## W2B (I4/mcm, tetragonal), r²SCAN geometry
HSE06 + Boltzmann transport with a constant mean free path results
remark: the same calculation in r2SCAN missed its lab check; the lattice has imaginary phonons at 295 K in one or more functionals
low-field ordinary Hall constant at 295 K for a field applied along the a direction (positive if hole-like): -2.84 ×10⁻¹⁰ m³/C
low-field ordinary Hall coefficient RH at 295 K for B ∥ c: -0.437 ×10⁻¹⁰ m³/C
orientationally averaged weak-field ordinary Hall coefficient at 295 K: -2.04 ×10⁻¹⁰ m³/C

## alpha-quartz SiO2, Al atom occupying a Si lattice site complexed with a Cu interstitial (Al_Si–Cu_i), charge +1, spin 1/2, about C1 symmetry, nucleus: Al with 4 O at 1.67 to 1.81 Å, part of the defect, 2.73 Å from the atom with the most spin
r2SCAN on HSE06 geometries results
Voronoi spin population of the atom: -0.002 electrons

## C2H2 adsorbed on bare α-Al2O3(0001), coverage 0.73 per nm², intact
r2SCAN+rVV10 results
minimum C-Al distance between adsorbate C and surface Al: 1.92 Å
minimum C-O distance between adsorbate C and surface O: 1.46 Å
largest-magnitude change in C-C bond length on adsorption (signed): 0.125 Å
maximum change in C–H bond length upon adsorption: 0.017 Å

## amorphous HfSiO4, one H2 molecule, at one cell's bottleneck, in a ring of 3 Hf, 4 Si and 7 O atoms, centred 1.95 Å from the nearest atom of the undisturbed glass, closest contact H to O 2.09 Å
rev-vdW-DF2 on r2SCAN+rVV10 geometries results
remark: not checked against measurements; a learned potential made the glass
bottleneck energy of the easiest permeation path through the glass, relative to the permeant in vacuum: 0.84 eV
percolation barrier for diffusion through the glass, measured from the deepest site: 1.04 eV

## gaseous Hf(EtCp)⁺, cation of: (ethylcyclopentadienyl)hafnium
ωB97M-V//ωB97X-D3(BJ) results
remark: a ground state's spin is unsure; spin-contaminated
spin multiplicity of the lowest electronic state: 1

## gaseous TiClBr3, name: tribromochlorotitanium
B2GP-PLYP-D3(BJ)//ωB97X-D3(BJ) results
vertical ionisation energy (VIE): 10.58 eV

## hexagonal GaN, missing Ga atom complexed with a missing N atom (VGa–VN), charge -1, spin 1/2, about C1 symmetry, nucleus: Ga with 4 N at 1.92 to 1.96 Å, 1.92 Å from the atom with the most spin, the higher in isotropic coupling's size of 2 such
DD-PBE0 on HSE06 geometries results
remark: the isotropic part lacks core polarization
isotropic hf interaction constant a of ⁶⁹Ga: -96.3 MHz
dipolar hyperfine coupling T(⁶⁹Ga) (A∥ = A_iso + 2T): 0.98 MHz

## single Mo atom on free-standing ML 1H-WSe2 with a pair of nearest-neighbour vacant Se columns
r2SCAN+rVV10 results
remark: not checked against measurements; leaving the opening costs more
ΔE‡ for passage through the sheet, relative to the landing site: 1.22 eV

## gas-phase reaction LuBr3 → LuBr2 + Br
PBE0-D3(BJ) results
remark: not checked against measurements
bond dissociation enthalpy at 298 K: 435.5 kJ/mol
entropy of reaction, ΔS_rxn (T = 298 K, P = 1 bar): 138 J/(mol K)

## Cu2O(100) surface bearing 5.6 bridging OH groups per nm², representing the native oxide of copper, (cyclopentadienyl)tris(dimethylamido)hafnium adsorbed, A = 1.43 nm² per cell
transition-state theory on rev-vdW-DF2//r2SCAN+rVV10 results
remark: not checked against measurements
activation energy for molecular desorption from the Arrhenius equation at 250 °C: 0.86 eV
decadic logarithm of the molecular desorption rate constant in s⁻¹ at 150 °C: 9.3
decadic logarithm of the molecular desorption rate constant in s⁻¹ at 250 °C: 11.3
decadic logarithm of the molecular desorption rate constant in s⁻¹ at 350 °C: 12.6

## HfO2 (Pca2_1, orthorhombic), F atom occupying an O lattice site (FO), O site in a shell of 3 Hf, mean radius 2.10 Å, charge states +1 and 0 with net moments of 0 μB and 1 μB respectively
HSE06 results
remark: one charge is never the lowest (negative U); from an extrapolated curve; such values missed their lab check
reorganisation energy λ for q = 0, starting at the q = +1 equilibrium geometry: 0.98 eV
Huang–Rhys factor for lattice relaxation after the charge-state change +1 → 0, evaluated in charge state 0: 28

## Ba-doped tetragonal (P42/nmc) HfO2 with Ba on 3.12% of cation sites and compensating vacancies on 1.56% of O sites, in-plane lattice fixed to the polar phase's (111) plane at +1% biaxial strain, most stable orientation of this phase, one Hf31BaO63 special quasirandom structure
r2SCAN+rVV10 results
remark: not checked against measurements; the tetragonal cell is distorted, and is tetragonal only on average
direction-averaged optical permittivity: 4.74

## monoclinic Ga2O3, C atom occupying an O lattice site complexed with a Li interstitial (C_O–Li_i), lowest-energy structure taken separately for each charge
r2SCAN results
remark: not checked against measurements
lowest principal value of the force dipole tensor at defect charge q = -1, Fermi level at the top of the valence band (positive when it dilates the crystal): 12.0 eV
intermediate principal component of the defect elastic dipole in charge state -1, Fermi energy at the valence-band maximum, positive for a defect that expands the host: 13.0 eV
maximum principal elastic dipole, charge -1, EF − E_VBM = 0 (positive for expansion): 22.4 eV

## Aurivillius-phase SrBi2Ta2O9 (Cmc2_1, orthorhombic), Pb atom occupying a Bi lattice site (PbBi)
r2SCAN with HSE06 band edges results
remark: a further charge may be stable; this method missed its lab check
only stable charge state q: -1 e

## Mo native oxide, modeled as a-MoO3 with 4.1 OH/nm², tricarbonyl(trimethylenemethane)ruthenium adsorbed on a full inhibitor layer of acetic acid (bound by AcOH + OH* → C2H3O2* + H2O; 4.1 per nm²), A = 1.46 nm² per cell
r2SCAN+rVV10 results
remark: not checked against measurements; a structure isn't fully relaxed; one patch of a glass that a learned potential made; the reference layer relaxed to a lower form
E_ads of the molecule (negative = bound): -0.61 eV

## clean (100) surface of TiN, MoOF4 adsorbed on a full inhibitor layer of bis(dimethylamino)dimethylsilane (bound by SiMe2(NMe2)2 → SiC4H12N* + C2H6N*; 1.1 per nm²), less one molecule per cell,, A = 1.78 nm² per cell
transition-state theory on r2SCAN+rVV10 results
remark: not checked against measurements; its electronic state is in doubt; with estimated vibrations
activation energy for molecular desorption from the Arrhenius equation at 400 °C: 5.39 eV
base-10 logarithm of the Arrhenius A factor for non-dissociative desorption in s⁻¹ at 400 °C: 18.4
decadic logarithm of the molecular desorption rate constant in s⁻¹ at 250 °C: -33.6
decadic logarithm of the molecular desorption rate constant in s⁻¹ at 400 °C: -22.0
decadic logarithm of the molecular desorption rate constant in s⁻¹ at 550 °C: -14.6

## amorphous InGaZnO4 of low density (5.24 g/cm³), O atom (bonded to 2 In, 1 Ga and 1 Zn; 3.70 Å from the defect) at an O vacancy (charge 0; the missing O was bonded to 2 In and 1 Ga; nearest metals In at 2.4 Å, In at 2.5 Å, Ga at 3.1 Å, Ga at 3.4 Å and In at 3.5 Å)
r2SCAN results
remark: such values missed their lab check; a learned potential made the glass
NQCC C_Q for ¹⁷O: -4.31 MHz
electric field gradient asymmetry parameter: 0.45

## D019 WIr3 (P6_3/mmc, hexagonal), r²SCAN geometry
r2SCAN + Boltzmann transport with a constant mean free path results
remark: not checked against measurements
orbital contribution to the transverse MR ratio (3-axis avg., B·λ = 100 T·nm): 0.87 %
orbital contribution to the transverse MR ratio (3-axis avg., B·λ = 1000 T·nm): 28 %
longitudinal Lorentz-force magnetoresistance Δρ/ρ0 (three-axis mean, B × mean free path = 100 T nm): 0.23 %
longitudinal Lorentz-force magnetoresistance Δρ/ρ0 (three-axis mean, B × mean free path = 1000 T nm): 5.5 %

## gas-phase reaction MoCl4(PMe3)2 → MoCl4(PMe3) + PMe3
a collision-limit estimate on PBE0-D3(BJ) results
remark: not checked against measurements
log10 of the upper-bound first-order rate constant (s⁻¹) in the high-pressure limit at 200 °C: 3.2
log10 of the upper-bound first-order rate constant (s⁻¹) in the high-pressure limit at 300 °C: 5.8
log10 of the upper-bound first-order rate constant (s⁻¹) in the high-pressure limit at 400 °C: 7.6

## interstitial H in amorphous In-Ga-Zn-O with an In:Ga:Zn atomic ratio of 4:1:1, mean of the values at the individual sites
HSE06 (relaxed in HSE06) results
remark: a learned potential made the glass; not checked against measurements; some of its traps are shallow in r2SCAN, and may ionise in a larger cell
reaction energy ΔE for converting the hydride to OH beside two trapped electrons in the -1 charge state: -0.50 eV

## Si-terminated fluorite CoSi2(111) roughened by 0.25 monolayer of its own atoms on random lattice sites, average of 2 samples, as-cut top layer 0.77 Å above the next (Co) layer, surface cell area 147 Å²
PBEsol + Boltzmann transport results
remark: the same calculation in r2SCAN missed its lab check on pure metals
1 − p, with p the Fuchs specularity parameter (0 for specular reflection): 0.821
surface-scattering contribution to the resistivity–thickness product per surface, thick-film limit: 15.26 μΩ cm nm

## amorphous-phase TiO2, one Ne atom, at the bottleneck of one simulation cell, within a ring of 7 Ti and 7 O, centered 1.62 Å from the nearest atom of the unperturbed glass, shortest contact Ne···O 2.18 Å
r2SCAN on r2SCAN+rVV10 geometries results
remark: not checked against measurements; a learned potential made the glass; bonds of the glass change; the barrier is only a lower bound for its path
bottleneck energy of the easiest permeation path through the glass, relative to the permeant in vacuum: 2.14 eV
percolation barrier for diffusion through the glass, measured from the deepest site: 1.80 eV

## gas-phase reaction MnCl3 → MnCl2 + Cl
PBE0-D3(BJ) results
initial-state Mn-Cl bond length for the ligand that is lost: 2.136 Å
total WMBO to the leaving ligand: 0.73
relaxed force constant of the bond that breaks: 240 N/m
net charge on the dissociating ligand in the undissociated reactant from Bader analysis: -0.54 e
electronic bond dissociation energy without fragment relaxation: 254 kJ/mol

## a-In–Ga–Zn–O with cation ratio In:Ga:Zn = 1:3:6, O atom (bonded to 2 In, 1 Ga and 1 Zn; 3.58 Å from the defect) at interstitial H (charge +1; as a hydroxyl; nearest metals Ga at 2.3 Å, Zn at 2.5 Å, In at 2.6 Å, In at 2.9 Å and Ga at 2.9 Å)
r2SCAN results
remark: such values missed their lab check; a learned potential made the glass
NQCC C_Q for ¹⁷O: -3.34 MHz
electric field gradient asymmetry parameter: 0.20

## gaseous Ir(OMe)2, name: dimethoxoiridium
B2GP-PLYP-D3(BJ)//ωB97X-D3(BJ) results
remark: not checked against measurements
vertical detachment energy (VDE) of the anion: 2.09 eV

## amorphous ternary oxide containing indium and zinc in a mole ratio of 1 to 3, Zn atom (bonded to 4 O; 2.39 Å from the defect) at interstitial H (charge +1; as a hydroxyl; nearest metals Zn at 2.4 Å, Zn at 2.4 Å, Zn at 2.5 Å, Zn at 2.9 Å and Zn at 2.9 Å)
r2SCAN results
remark: not checked against measurements; a learned potential made the glass; without the cell's charged background, about 0.2 eV higher per unit of positive charge; with the core hole its sign may differ
Zn 1s binding energy shift without final-state effects, relative to the Zn average in the defect-free film: 0.19 eV
initial-state Zn 1s core-level binding energy shift relative to the same atom in the defect-free structure: 0.37 eV

## zinc blende GeSi (F-43m, cubic), W interstitial (W_i)
r2SCAN results
remark: the spin is unsure; a lower state may be missing
number of unpaired electrons in the +1 charge state: 1
number of unpaired electrons in the 0 charge state: 0.0
W local moment for q = +1 (PAW sphere): 0.38 Bohr magnetons

## second intermediate in the aqueous cleavage of the Si-Ge bond of SiH2(GeH3)-GeH3 (a cluster model of SiGe) by F⁻ with NH4⁺, 3 further explicit waters, etchant at 1 mol/L, its parts already together, direct path with no adduct; at this point: with the bond broken and a new group on the center
B3LYP-D4/C-PCM results
internuclear distance of the scissile Si–Ge bond to the leaving group: 4.253 Å

## polar orthorhombic Hf0.5Zr0.5O2 containing Ge on 3.12% of cation sites and uncompensated V_O on 3.12% of O sites, fully relaxed, one Zr16Hf15GeO62 SQS, uniform switching through the tetragonal P4_2/nmc structure
r2SCAN+rVV10 results
remark: not checked against measurements
polarization reversal barrier: 45.1 meV per formula unit
energy difference between the reversed and initial states at fixed dopant positions: 29.3 meV per formula unit
spontaneous polarisation along c, taken as half the switched charge: 47.9 μC/cm²

## bare RuAl(110), F atom (bonded to Al and Ru of the surface) of adsorbed atomic F, coverage 1.00 per nm²
r2SCAN ΔSCF on r2SCAN+rVV10 geometries results
remark: not checked against measurements
F 1s core-electron binding energy shift (ΔCEBE) relative to F bound to H in an isolated HF molecule once the adsorbate-free substrate's work function is added: -5.32 eV
F 1s initial-state shift vs. H-bound F in HF(g), adsorbate-free surface work function added: 0.03 eV
core-hole screening part of the F 1s CLS relative to F bonded to H in an isolated HF molecule, with the pre-adsorption surface work function added to the binding energy: -5.35 eV

## gas-phase reaction PtCl → Pt + Cl
a collision-limit estimate on r2SCAN-D4//PBE0-D3(BJ) results
remark: not checked against measurements; spin-orbit coupling is treated only roughly; a ground state's spin is unsure; the program warned about an electronic state
log10 of the upper-bound first-order rate constant (s⁻¹) in the high-pressure limit at 200 °C: -20.0
log10 of the upper-bound first-order rate constant (s⁻¹) in the high-pressure limit at 300 °C: -13.9
log10 of the upper-bound first-order rate constant (s⁻¹) in the high-pressure limit at 400 °C: -9.6

## product complex of the gas-phase ligand exchange Cu(Me-amd) + Si2H6 → CuH + CH3NC(CH3)N(CH3)SiH2SiH3, singlet; Me-amd: N,N'-dimethylacetamidinate
ωB97X-D3(BJ) results
S − S(separated reactants) at 298 K and 1 bar: -178.2 J/(mol K)
r(Cu-Si) for the shorter additional inter-reactant bond: 2.60 Å
bond order (Mayer) of the shorter extra copper–silicon bond joining the two reactants: 0.15
copper–silicon interatomic distance (longer additional reactant–reactant bond): 2.79 Å
MBO(Cu–Si) for the longer additional inter-reactant bond: 0.15
total Hirshfeld charge of the reactant 1 fragment: 0.23 e